First-principles data

## AuAl2 in Fm-3m, free-standing 1.1 nm thick (100) film, 7 atomic layers, both faces Al-terminated, 300 K, current along [001]
PBEsol + non-self-consistent spin-orbit coupling on rescaled r2SCAN geometries results
remark: not checked against measurements
Sharvin conductance per unit width: 10.4 G₀/nm
specific ballistic conductance Gb/A: 0.732 ×10¹⁵ S/m²
per-area ballistic conductance ratio (G/A)/(G/A)_bulk: 1.11
electrical conductivity normalized to the bulk value for the same constant relaxation time: 0.809

## NbSi2 in P6222, free-standing 1.13 nm thick (10-11) film, 29 atomic layers, both faces Si-terminated and cut 0.67 Å above the next Si layer, 300 K, current along [11-2-3]
RPBE on rescaled r2SCAN geometries results
remark: not checked against measurements; partly reconstructed from the ideal cut
width-normalized ballistic conductance at ΔEF = -0.2 eV: 3.00 G₀/nm
width-normalized ballistic conductance at ΔEF = -0.1 eV: 2.98 G₀/nm
width-normalized ballistic conductance at ΔEF = +0.1 eV: 3.65 G₀/nm
width-normalized ballistic conductance at ΔEF = +0.2 eV: 3.16 G₀/nm

## Al3Ir in P63/mmc, free-standing 0.64 nm thick (11-20) film, 3 atomic layers, 300 K, current along [0001]
PBEsol on rescaled r2SCAN geometries results
remark: not checked against measurements
Sharvin conductance per unit width: 3.63 G₀/nm
specific ballistic conductance Gb/A: 0.439 ×10¹⁵ S/m²
per-area ballistic conductance ratio (G/A)/(G/A)_bulk: 1.12
electrical conductivity normalized to the bulk value for the same constant relaxation time: 0.972

## VSi2 in P6222, free-standing 1.48 nm thick (0001) film, 7 atomic layers, 300 K, current along [10-10]
DFT-r2SCAN results
remark: not checked against measurements; magnetic here, unlike the bulk, perhaps spuriously
width-normalized ballistic conductance at ΔEF = -0.2 eV: 4.79 G₀/nm
width-normalized ballistic conductance at ΔEF = -0.1 eV: 5.40 G₀/nm
width-normalized ballistic conductance at ΔEF = +0.1 eV: 5.27 G₀/nm
width-normalized ballistic conductance at ΔEF = +0.2 eV: 5.96 G₀/nm

## osmium monosilicide (OsSi) in #221, free-standing 3.95 nm thick (110) film, conduction along [001] at 300 K, 19 atomic planes thick
RPBE on rescaled r2SCAN geometries results
remark: not checked against measurements
width-normalized ballistic conductance at ΔEF = -0.2 eV: 28.2 G₀/nm
width-normalized ballistic conductance at ΔEF = -0.1 eV: 26.4 G₀/nm
width-normalized ballistic conductance at ΔEF = +0.1 eV: 25.7 G₀/nm
width-normalized ballistic conductance at ΔEF = +0.2 eV: 26.1 G₀/nm

## titanium aluminide (TiAl) in #123, free-standing 1.16 nm thick (111) film, orientations relative to the four-atom cell axes, thickness of 5 atomic planes, conduction along [1-10] at 300 K
PBEsol on rescaled r2SCAN geometries results
remark: not checked against measurements
Sharvin conductance per unit width: 9.14 G₀/nm
specific ballistic conductance Gb/A: 0.616 ×10¹⁵ S/m²
per-area ballistic conductance ratio (G/A)/(G/A)_bulk: 0.695
electrical conductivity normalized to the bulk value for the same constant relaxation time: 0.445
majority-spin ballistic conductance fraction G_maj/(G_maj + G_min): 48 %

## niobium phosphide (NbP) in #109, free-standing 1.09 nm thick (112) film, 10 atomic planes, asymmetric terminations, Nb-terminated upper surface with an ordered array of 3.4 F adatoms per nm², 300 K, current parallel to [1-10]
PBEsol + non-self-consistent spin-orbit coupling on rescaled r2SCAN geometries results
remark: not checked against measurements; functionals differ widely on its moments
width-normalized ballistic conductance at ΔEF = -0.2 eV: 1.89 G₀/nm
width-normalized ballistic conductance at ΔEF = -0.1 eV: 2.37 G₀/nm
width-normalized ballistic conductance at ΔEF = +0.1 eV: 3.69 G₀/nm
width-normalized ballistic conductance at ΔEF = +0.2 eV: 3.93 G₀/nm

## CuAl2 in I4/mcm, free-standing 0.75 nm thick (101) film, 12 atomic layers, both faces Al-terminated and cut 0.34 Å above the next Cu layer, with 4.3 N atoms/nm² adsorbed in an ordered layer on the top face, 300 K, current along [1-1-1]
RPBE on rescaled r2SCAN geometries results
remark: not checked against measurements; partly reconstructed from the ideal cut
Sharvin conductance per unit width: 4.19 G₀/nm
specific ballistic conductance Gb/A: 0.425 ×10¹⁵ S/m²
per-area ballistic conductance ratio (G/A)/(G/A)_bulk: 0.438
electrical conductivity normalized to the bulk value for the same constant relaxation time: 0.284
ballistic conductance normalized to the clean-film value in the same crystallographic direction: 0.669

## Pd2Al3 in #164, free-standing 1.48 nm thick (11-20) film, conduction along [0001] at 300 K, 7 atomic planes thick
DFT-r2SCAN results
remark: not checked against measurements
width-normalized ballistic conductance at ΔEF = -0.2 eV: 10.1 G₀/nm
width-normalized ballistic conductance at ΔEF = -0.1 eV: 10.1 G₀/nm
width-normalized ballistic conductance at ΔEF = +0.1 eV: 9.45 G₀/nm
width-normalized ballistic conductance at ΔEF = +0.2 eV: 9.17 G₀/nm

## TaN in P-6m2, free-standing 1.3 nm thick (0001) film, 9 atomic layers, both faces Ta-terminated, with 6.7 F atoms/nm² adsorbed in an ordered layer on the top face, 300 K, current along [11-20]
DFT-r2SCAN results
remark: not checked against measurements; a slightly lower magnetic state may exist
width-normalized ballistic conductance at ΔEF = -0.2 eV: 6.95 G₀/nm
width-normalized ballistic conductance at ΔEF = -0.1 eV: 5.96 G₀/nm
width-normalized ballistic conductance at ΔEF = +0.1 eV: 4.41 G₀/nm
width-normalized ballistic conductance at ΔEF = +0.2 eV: 3.66 G₀/nm

## niobium (Nb) in #229, free-standing 0.7 nm thick (110) film, 3 atomic planes, ordered array of 6.4 F adatoms per nm² on the upper surface, at 300 K, current flow in the [001] direction
DFT-r2SCAN results
remark: not checked against measurements
Sharvin conductance per unit width: 11.7 G₀/nm
specific ballistic conductance Gb/A: 1.29 ×10¹⁵ S/m²
per-area ballistic conductance ratio (G/A)/(G/A)_bulk: 0.674
electrical conductivity normalized to the bulk value for the same constant relaxation time: 0.615
ballistic conductance normalized to the clean-film value in the same crystallographic direction: 0.758

## ditantalum nitride (Ta2N) in #164, free-standing 0.47 nm thick (01-11) film, [2-1-10] transport at 300 K, 6 atomic layers, two Ta-terminated surfaces with an as-cut outer Ta–N interlayer distance of 0.18 Å
DFT-r2SCAN results
remark: not checked against measurements
Sharvin conductance per unit width: 3.50 G₀/nm
specific ballistic conductance Gb/A: 0.579 ×10¹⁵ S/m²
per-area ballistic conductance ratio (G/A)/(G/A)_bulk: 0.823
electrical conductivity normalized to the bulk value for the same constant relaxation time: 0.485

## ZrSi2 in Cmcm, free-standing 4.71 nm thick (010) film, 31 atomic layers, both faces Si-terminated and cut 2.14 Å above the next Zr layer, 300 K, current along [100]
DFT-r2SCAN results
remark: not checked against measurements
width-normalized ballistic conductance at ΔEF = -0.2 eV: 18.3 G₀/nm
width-normalized ballistic conductance at ΔEF = -0.1 eV: 18.4 G₀/nm
width-normalized ballistic conductance at ΔEF = +0.1 eV: 21.5 G₀/nm
width-normalized ballistic conductance at ΔEF = +0.2 eV: 24.3 G₀/nm

## Cu2Al3 in P-3m1, free-standing 2.99 nm thick (0001) film, 30 atomic layers, both faces Al-terminated and cut 0.95 Å above the next Cu layer, 300 K, current along [1-100]
PBEsol on rescaled r2SCAN geometries results
remark: not checked against measurements; run without spin, though it may be magnetic
width-normalized ballistic conductance at ΔEF = -0.2 eV: 21.1 G₀/nm
width-normalized ballistic conductance at ΔEF = -0.1 eV: 21.9 G₀/nm
width-normalized ballistic conductance at ΔEF = +0.1 eV: 21.0 G₀/nm
width-normalized ballistic conductance at ΔEF = +0.2 eV: 20.3 G₀/nm

## trimolybdenum silicide (Mo3Si) in #223, free-standing 0.74 nm thick (111) film, 11 atomic layers, Si-terminated on both sides, T = 300 K, transport along [1-21]
PBEsol + non-self-consistent spin-orbit coupling on rescaled r2SCAN geometries results
remark: not checked against measurements
width-normalized ballistic conductance at ΔEF = -0.2 eV: 3.34 G₀/nm
width-normalized ballistic conductance at ΔEF = -0.1 eV: 2.86 G₀/nm
width-normalized ballistic conductance at ΔEF = +0.1 eV: 2.03 G₀/nm
width-normalized ballistic conductance at ΔEF = +0.2 eV: 2.04 G₀/nm

## cobalt monosilicide (CoSi) in #198, free-standing 0.76 nm thick (111) film, top surface Co-terminated (cut 0.71 Å above the next Si layer), bottom surface different, 12 atomic layers, ordered H coverage of 3 nm⁻² on top only, 300 K, I ∥ [10-1]
RPBE on rescaled r2SCAN geometries results
remark: not checked against measurements; functionals differ widely on its moments
width-normalized ballistic conductance at ΔEF = -0.2 eV: 1.58 G₀/nm
width-normalized ballistic conductance at ΔEF = -0.1 eV: 2.15 G₀/nm
width-normalized ballistic conductance at ΔEF = +0.1 eV: 2.62 G₀/nm
width-normalized ballistic conductance at ΔEF = +0.2 eV: 1.64 G₀/nm

## ScAl in #221, free-standing 0.51 nm thick (100) film, 3 atomic layers, Al-terminated on both sides, T = 300 K, transport along [011]
RPBE on rescaled r2SCAN geometries results
remark: not checked against measurements
Sharvin conductance per unit width: 5.43 G₀/nm
specific ballistic conductance Gb/A: 0.822 ×10¹⁵ S/m²
per-area ballistic conductance ratio (G/A)/(G/A)_bulk: 2.12
electrical conductivity normalized to the bulk value for the same constant relaxation time: 2.37

## platinum dialuminide (PtAl2) in #225, free-standing 1.88 nm thick (110) film, conduction along [001] at 300 K, 9 atomic planes thick
RPBE on rescaled r2SCAN geometries results
remark: not checked against measurements
Sharvin conductance per unit width: 17.8 G₀/nm
specific ballistic conductance Gb/A: 0.724 ×10¹⁵ S/m²
per-area ballistic conductance ratio (G/A)/(G/A)_bulk: 0.805
electrical conductivity normalized to the bulk value for the same constant relaxation time: 0.590

## tantalum disilicide (TaSi2) in #180, free-standing 2.4 nm thick (0001) film, conduction along [11-20] at 300 K, 11 atomic planes thick
PBEsol on rescaled r2SCAN geometries results
remark: not checked against measurements
width-normalized ballistic conductance at ΔEF = -0.2 eV: 13.0 G₀/nm
width-normalized ballistic conductance at ΔEF = -0.1 eV: 13.7 G₀/nm
width-normalized ballistic conductance at ΔEF = +0.1 eV: 12.6 G₀/nm
width-normalized ballistic conductance at ΔEF = +0.2 eV: 12.6 G₀/nm

## molybdenum phosphide (MoP) in #187, free-standing 0.84 nm thick (10-10) film, 6 atomic planes, asymmetric terminations, P-terminated upper surface with an ordered array of 9.7 O adatoms per nm², 300 K, current parallel to [1-210]
DFT-r2SCAN results
remark: not checked against measurements
Sharvin conductance per unit width: 5.57 G₀/nm
specific ballistic conductance Gb/A: 0.513 ×10¹⁵ S/m²
per-area ballistic conductance ratio (G/A)/(G/A)_bulk: 0.856
electrical conductivity normalized to the bulk value for the same constant relaxation time: 0.573
ballistic conductance normalized to the clean-film value in the same crystallographic direction: 0.724

## rhenium (Re) in #194, free-standing 1.12 nm thick (0001) film, conduction along [1-100] at 300 K, 5 atomic planes thick
PBEsol + non-self-consistent spin-orbit coupling on rescaled r2SCAN geometries results
remark: not checked against measurements
Sharvin conductance per unit width: 17.3 G₀/nm
specific ballistic conductance Gb/A: 1.21 ×10¹⁵ S/m²
per-area ballistic conductance ratio (G/A)/(G/A)_bulk: 1.24
electrical conductivity normalized to the bulk value for the same constant relaxation time: 1.35

## Os2Al3 in #139, free-standing 2.2 nm thick (110) film, conduction along [1-1-1] at 300 K, 10 atomic planes thick
RPBE on rescaled r2SCAN geometries results
remark: not checked against measurements
Sharvin conductance per unit width: 8.76 G₀/nm
specific ballistic conductance Gb/A: 0.305 ×10¹⁵ S/m²
per-area ballistic conductance ratio (G/A)/(G/A)_bulk: 1.02
electrical conductivity normalized to the bulk value for the same constant relaxation time: 0.673

## hafnium nitride (HfN) in #225, free-standing 0.45 nm thick (100) film, conduction along [001] at 300 K, 2 atomic planes thick
PBEsol on rescaled r2SCAN geometries results
remark: not checked against measurements
Sharvin conductance per unit width: 7.41 G₀/nm
specific ballistic conductance Gb/A: 1.28 ×10¹⁵ S/m²
per-area ballistic conductance ratio (G/A)/(G/A)_bulk: 1.19
electrical conductivity normalized to the bulk value for the same constant relaxation time: 0.857

## Mo3Al in #223, free-standing 1.18 nm thick (100) film, transport at 300 K along the in-plane <100> axis of higher resistivity, slab of 9 atomic layers ending in Al/Mo planes on both sides
DFT-r2SCAN results
remark: not checked against measurements
Sharvin conductance per unit width: 8.76 G₀/nm
specific ballistic conductance Gb/A: 0.577 ×10¹⁵ S/m²
per-area ballistic conductance ratio (G/A)/(G/A)_bulk: 1.00
electrical conductivity normalized to the bulk value for the same constant relaxation time: 0.727